DFT results

r2SCAN run on InGaZnO4 in the amorphous state, O atom (bonded to 2 In, 1 Ga and 1 Zn at 1.85 to 2.32 Å), quenched, defect-free, sample ID 8 (remark: such values missed their lab check; a learned potential made the glass) finished: electric quadrupole coupling constant C_Q of the O-17 nucleus = 2.75 MHz, EFG tensor asymmetry = 0.87
detailed balance with unit sticking on rev-vdW-DF2 run on CpH adsorbed on Si-terminated HfSi(210) (axes b < c < a) (remark: this method missed its lab check on binding energies) finished: lg(k_des/s⁻¹) at T = 200 °C = 5.9, lg(k_des/s⁻¹) at T = 300 °C = 7.9, lg(k_des/s⁻¹) at T = 400 °C = 9.4